Computed values

At the r²SCAN+rVV10 level, a surface Pt atom (bonded to 9 Pt, and to Si of the adsorbate; 0.1 Å above the adsorbate-free surface's top heavy atom; one of 2 alike) beside reacted SiH2I2 (split into SiH (on Pt), H (on Pt) and 2 × I (on Pt)) on clean (111) surface of platinum (adsorption density 0.94 nm⁻²) (remark: other products may be lower) shows a shortest bond length Pt-Pt of 2.74 Å, a longest bond length Pt-Pt of 2.91 Å and a bond length Pt-Si (to the adsorbate) of 2.27 Å.